Simulation summary

Compound & Symmetry & System & Method & Result \\
\hline
Ba$_2$CuSe$_3$ & #174 & - & PBE+D3(BJ) & DOS at the Fermi level 1.575 states/eV per atom \\
ZrTe$_2$ & #164 & in the unit cell of IrTe$_2$ & r²SCAN+rVV10 & DOS at the Fermi level 0.304 states/eV per atom; mean magnitude of the group velocity on the Fermi surface 3.821 10⁵ m/s \\